| formula | symmetry | case | functional | remark | result |
|---|---|---|---|---|---|
| 4H-SiC | P63mc | Os on Si's site, 4H polytype, charge -1, spin 1/2, on the hexagonal site of Si, about Cs symmetry, nucleus: C with 4 Si at 1.88 to 1.90 Å, 4.77 Å from the atom with the most spin | PBEsol on HSE06 geometries | - | carbon-13 contact hyperfine coupling 13.4 MHz; dipolar part of the ¹³C hyperfine interaction, (A∥ − A_iso)/2 0.50 MHz; local spin population from Voronoi analysis 0.007 electrons |
| Al0.75Sc0.25N:O in the held-flat layered hexagonal structure, O on 6.25% of anion sites, compensating cation vacancies on 2.08% of cation sites | - | wz (0001) in-plane lattice, ε∥ = +1%, 1 SQS, Al35Sc12N45O3 | HSE06 on r2SCAN+rVV10 geometries | not checked against measurements | energy of the highest occupied state measured from the wurtzite film's, with the anions as the common reference 1.12 eV; conduction band minimum relative to that of the wurtzite film, aligned at the anions -0.34 eV |
| amorphous SiO2 slab bearing 4.1 OH per square nanometer of surface | - | band of the O-H stretch of hydrogen-bonded OH bonded to Si (mixed with the O-H stretch of weakly hydrogen-bonded OH bonded to Si; the higher in wavenumber of 2 such; one mode per cell) at the reacting site before the step O-H* + O-Si(nPr)Cl2* → (O)2Si(nPr)Cl* + HCl (earlier: Si(nPr)Cl3 binds at O-H and loses Cl as HCl), supercell cross-section 1.5 nm² | rev-vdW-DF2 | such values missed their lab check in r2SCAN+rVV10; one small patch, and a learned potential made the glass | ν̃_harm 3579 1/cm |
| Si(100)-2×1 surface saturated with H–Si–Si–OH dimers, all oriented the same way within a row | - | surface O atom (bonded to H and Si, and to Al of the adsorbate; donating an H bond to O; level with the adsorbate-free surface's top heavy atom) beside intact adsorbed AlMeCl2, adsorption density 0.85 nm⁻² | r2SCAN+rVV10 | the surface is metastable, as it has a lower form | d(O–H) 0.99 angstrom; d(O–Si) 1.75 angstrom; O–Al bond length to the adsorbate 1.86 angstrom; H···acceptor distance of the hydrogen bond donated to O 1.83 angstrom |
| perovskite SrZrO3 with 1 Al for Zr and 1 interstitial H in 8 formula units | - | lowest arrangement found, stress-free, space group P1 | HSE06 on r2SCAN+rVV10 geometries | not checked against measurements | calculated bandgap 5.23 eV |
| LaCl3 (bulk) | P63/m | etch reaction LaCl3(s) + 3 CH3COOH(g) → La(CH3COO)3(g) + 3 HCl(g) | ωB97M-V//r2SCAN+rVV10 | only r2SCAN+rVV10 has a lab check's verdict | ΔE_overall per atom removed 3.26 eV |
| hydroxylated hexagonal La2O3(0001) with 10.0 × 10¹⁴ OH per cm² | - | band of the Mo-O stretch of O bonded to La and Mo (one mode per cell) at the reacting site after the step O-H* + MoO2Cl2 → O-MoO2Cl* + HCl, supercell cross-section 1.2 nm² | r2SCAN+rVV10 | one of several forms of this termination; the product may have lower forms | bond length averaged over the stretching bonds 1.749 angstrom; k∥ (Cartesian, interatomic, along the bond) 35.6 eV/Å²; proportion of the band due to the named motion 64 % |
| non-crystalline In–Ga–Zn oxide with [In]:[Ga]:[Zn] = 1:2:1 | - | O atom (bonded to 2 Ga and 1 Zn; 3.09 Å from the defect) at interstitial H (charge -1; as H on metal; nearest metals Zn at 1.6 Å, Ga at 1.9 Å, Ga at 3.0 Å, Ga at 3.1 Å and Ga at 3.2 Å) | r²SCAN | not checked against measurements; a learned potential made the glass; usually not the lowest form at this charge; without the cell's charged background, about 0.2 eV higher per unit of positive charge; with the core hole its sign may differ | initial-state O 1s binding energy relative to the average for oxygen in the defect-free film -0.12 eV; initial-state oxygen 1s core-electron binding energy minus that of the same atom without the defect 0.05 eV |
| PH3 adsorbed on bare monoclinic WO3(001) | - | coverage 0.92 per nm², intact | rev-vdW-DF2//r2SCAN+rVV10 | not checked against measurements | electronic adsorption energy ΔE_ads, exothermic negative -0.78 eV |
| bare β-Ga2O3(010) | - | surface Ga atom (bonded to 3 O, and to Br of the adsorbate; 0.1 Å below the adsorbate-free surface's top heavy atom; Ga-O 1.81 to 1.87 Å, Ga-adsorbate Br 2.41 Å) beside reacted HBr (split into Br (on Ga) and H (on O)), coverage 0.73 per nm² | PBEsol ΔSCF on r2SCAN+rVV10 geometries | its lab check passed, but had no case like this; the surface is metastable, as it has a lower form; other products may be lower | EB(Ga 2p3/2) − EB(substrate Ga 2p3/2) 0.90 eV |
| hafnium oxide (HfO2) | Pca21 | La substituting for Hf paired with Ta substituting for Hf, q = -3, S = 1/2, approximately C1 symmetry | HSE | the electron may be partly the host's own | net spin magnetization summed over all Hf sites 0.16 electrons; net spin magnetization summed over all La sites 0.00 electrons; net spin magnetization summed over all O sites 0.27 electrons; net spin magnetization summed over all Ta sites 0.57 electrons |
| cobalt (Co) | Fm-3m | step along [011] on the (100) surface, vicinal model: unreconstructed (5 -1 1), single-height steps, terrace width = 6.1 Å | RPBE on rescaled PBEsol geometries | the same calculation in r2SCAN+rVV10 missed its lab check | E_step per period along the step 189 meV; step energy per unit length 75.2 meV/Å |
| m-zirconia | - | Cl substituting for O paired with Ga substituting for Zr, charge -1, spin 1/2, on the O site with 3 Zr at a mean 2.09 Å, about C1 symmetry, nucleus: O with 4 Zr at 2.12 to 2.30 Å, 2.12 Å from the atom with the most spin | DD-PBE0 on HSE06 geometries | this charge is never the stable one; the sign means little, as η is near 1 | quadrupolar coupling constant χ of oxygen-17 0.31 MHz |
| added rhodium atom in amorphous SiO2 of low density | - | in charge state 0, mean value across supercells | r2SCAN+rVV10 on r2SCAN geometries | not checked against measurements; the glass is a bond-switching model | Em for migration 10 Å away from the lowest-energy site 1.28 eV |
| pristine (111) facet of Al | - | ordered monolayer of the carboxylic acid C9H18O2 (R-COOH → RCOO* + ½ H2, R = octyl), molecules packed at 3.63 per nm², 1 to a cell | r2SCAN+rVV10 on rev-vdW-DF2 geometries | this kind of calculation missed its lab check; such changes were mostly too negative; a thicker slab binds a little more weakly | coating-induced work function change -1.62 eV |
| alpha-alumina | R-3c | Ge substituting for Al paired with Zn substituting for Al, charge -1, spin 1/2, about C3 symmetry, nucleus: Al with 6 O at 1.83 to 2.00 Å, 3.46 Å from the atom with the most spin, mean of 3 alike | DD-PBE0 on HSE06 geometries | this charge is never the stable one | e²qQ/h of ²⁷Al 2.31 MHz; local spin population from Voronoi analysis 0.002 electrons |
| purple plague (AuAl2) | Fm-3m | Cr diffusing by the vacancy mechanism, Al-substitutional, in a pair with V_Al, rich limits at Δμi = 0 or zero vacancy formation energy, whichever is reached first, without other compounds | RPBE on r2SCAN geometries | the same calculation in r2SCAN missed its lab check; diffusion in real samples may be far faster | activation energy of diffusion with equilibrium vacancies, Au-rich 1.70 eV; activation energy of diffusion with equilibrium vacancies, Al-rich 2.33 eV |
| ScBr3* → ScBr2* + Br* on Al-precovered Al/Sc-terminated Al3Sc(111) (16.4 Al/nm²) | - | cell cross-section 1.16 nm^2 | harmonic transition-state theory on rev-vdW-DF2 | this method missed its lab check on clean surfaces' barriers; the barrier may be too high, as the path starts above the reactants' lowest state; may be too fast, as any rise to the separated fragments isn't counted | log10 γ at 300 °C, γ = reaction probability per gas-surface collision 0.0 |
| fcc Cu Σ5(210)[001] symmetric tilt grain boundary with substitutional Mg | - | coverage of 1 Mg per 0.14 nm² of grain boundary, strained in tension perpendicular to the boundary at 0 K without Poisson contraction, 30-site bicrystal supercell with a smallest lateral dimension of 3.6 Å and boundaries separated by 12 Å | GGA-PBEsol | not checked against measurements; usually a few % past an instability | highest normal stress reached in ideal tensile deformation 13.4 GPa |
| non-crystalline In-Zn oxide of metal composition In:Zn = 5:1 | - | In atom (bonded to 5 O; 3.97 Å from the defect) at an O vacancy holding two H (charge 0; as two H on metals; the missing O was bonded to 3 In; nearest metals In at 1.8 Å, In at 2.3 Å, In at 2.4 Å, In at 3.1 Å and In at 3.3 Å) | LAK on r2SCAN geometries | such values missed their lab check, which had only other elements; a learned potential made the glass | ¹¹⁵In quadrupolar coupling constant C_Q -160 MHz |
| rutile-phase GeO2 (space group P42/mnm) with 2.08% of the Ge atoms replaced by Sb (7.5×10²⁰ cm⁻³) | - | neutral dopants arranged periodically, fixed undoped r2SCAN cell, without spin-orbit interaction | LAK on r2SCAN geometries | not checked against measurements | doped-to-undoped band velocity ratio at the Fermi surface, corrected for supercell band folding 0.99; unfolded spectral weight at the Fermi wave vector kF 95 %; projection of the band onto Sb atoms at the Fermi surface 5.0 %; replaced-atom character of the undoped band at the Fermi surface 1.2 % |
| cubic Y2O3 | Ia-3 | Sb on Y's site, charge +1, spin 1/2, on the Y site with 6 O at a mean 2.28 Å, about C3 symmetry | DD-PBE0 on HSE06 geometries | this charge is never the stable one | net spin magnetization summed over all O sites 0.67 electrons; net spin magnetization summed over all Sb sites 0.28 electrons; net spin magnetization summed over all Y sites 0.06 electrons |
| bare Mo(110) | - | band of the Mo-C stretch of CH bonded to two C and Mo (mixed with the symmetric Mo-C stretch of CH bonded to two C and two Mo; one mode per cell) at the reacting site after the step C5H5* → C5H4* + H* (earlier: Cp is adsorbed alone), 1.1 nm² cell | GGA-PBEsol | such values missed their lab check in r2SCAN+rVV10; the product may have lower forms | ν̃_harm 357 1/cm |
| W at the grain boundary of a Σ3 (112)[1-10] symmetric tilt bicrystal of fcc Rh | - | substitutional (Rh replaced), solute loading 5.65 atoms per nm² | r²SCAN | the solute's site lies off the boundary plane | minimum W–Rh separation 2.60 angstrom; minimum W-W distance 2.69 angstrom; Bader charge of the W solute 0.98 e; grain boundary expansion relative to the clean boundary, measured along the boundary normal 0.06 angstrom |
| zirconium nitride (ZrN) | Fm-3m | biaxial tension, εxx = εyy, σzz = 0, z ⊥ (111) | GGA-PBEsol | past the first instability in r2SCAN | mean in-plane Cauchy stress at a biaxial strain of 19% 42.6 GPa; mean in-plane Cauchy stress at a biaxial strain of 20% -1.49 GPa |
| an O vacancy near the interface of amorphous SiO2 on β-Ga2O3(-201) | - | 3.0 Å into the β-Ga2O3 from interface 2, at a site bonded to 4 Ga | HSE | one site in one model; a metastable level; includes a wider rearrangement of the stack; not converged with the cell's size; this method missed its lab check | ε(+2/+1) − E_VBM(β-Ga2O3) 4.04 eV; transition level below conduction band of β-Ga2O3 (+2/+1) 0.16 eV; Fermi level above the amorphous SiO2 VBM at which charge states +2 and +1 have equal formation energy 4.42 eV; EC − Et (+2/+1, a-SiO2) 3.05 eV |
| antipolar orthorhombic (Pbca) HfO2 with Na on 6.25% of the cation sites and compensating vacancies on 4.69% of the O sites | - | stress-free, one quasi-random Hf30Na2O61 cell | HSE06 on r2SCAN+rVV10 geometries | not checked against measurements | calculated bandgap (counting any defect levels) 5.64 eV |
| the reaction Hf(N(CH3)2)3Cp(g) + 13/2 SiH2I2(g) → HfSi(s) + SiI4(g) + 4 C2H4(g) + 9/2 SiI2(g) + 3 HCN(g) + 17/2 H2(g) | - | - | r2SCAN+rVV10//rev-vdW-DF2 | this method missed its lab check, putting depositions too far uphill | electronic energy of reaction 16.10 eV; reaction Gibbs energy at 200 °C with all gaseous species at partial pressures of 1 bar 5.87 eV; reaction Gibbs energy at 300 °C with all gaseous species at partial pressures of 1 bar 4.01 eV; reaction Gibbs energy at 400 °C with all gaseous species at partial pressures of 1 bar 2.14 eV |
| Sc diffusion in bulk hcp Ru | - | - | GGA-PBEsol | the same calculation in r2SCAN missed its lab check | activation enthalpy of diffusion, including any defect formation enthalpy 5.08 eV |
| Si3H8(a) → SiH3SiH2(a) + SiH3(a) on Si-terminated Mo3Si(110) with 3.7 adsorbed PF3 per nm² | - | cell cross-section 1.35 nm^2 | RPBE//rev-vdW-DF2 | the layer rearranges into a higher form than its reference, and a lower one may exist; the reactant is unbound in this method, so this means little | activation energy from the adsorbed reactant 1.20 eV |
| rutile tin dioxide | - | Tc substituting for Sn, charge +1, spin 1, about C2h symmetry, nucleus: Tc with 6 O at 1.94 to 1.99 Å, part of the defect and with the most spin | r2SCAN on HSE06 geometries | not checked against measurements | ⁹⁹Tc nuclear quadrupole coupling constant (NQCC), eQV_zz/h 45.8 MHz |
| amorphous In-Ga-Zn oxide (In:Ga:Zn = 2:1:3) | - | In atom (bonded to 5 O and 1 H; to 6 O without the defect; 1.88 Å from the defect) at an O vacancy with two H 3.6 and 3.9 Å away (charge +2; as one H on metal and a hydroxyl; the missing O was bonded to 1 In and 3 Zn; the metals nearest to the vacant site are Zn at 1.7 Å, Zn at 2.2 Å, Zn at 2.2 Å, In at 2.5 Å and Zn at 3.0 Å) | LAK on r2SCAN geometries | such values missed their lab check, which had only other elements; a learned potential made the glass | ¹¹⁵In quadrupolar coupling constant C_Q -75 MHz |